First-principles data

HSE06 on r2SCAN geometries run on amorphous InGaZnO4, O atom (neighbours Ga at 1.93 Å (which has 4 O), Zn at 1.96 Å (3 O), In at 2.13 Å (5 O), In at 2.48 Å (5 O); 2.03 Å from the defect) at an O vacancy (charge +2; the missing O was bonded to 2 In and 1 Zn; nearest metals In at 1.9 Å, In at 2.3 Å, Zn at 2.4 Å, Ga at 3.4 Å and Ga at 3.5 Å) (remark: such values missed their lab check; a learned potential made the glass; includes a lasting rearrangement of the glass) finished: C_Q (e²qQ/h) of ¹⁷O = -1.01 MHz, asymmetry parameter η of the electric field gradient tensor = 0.54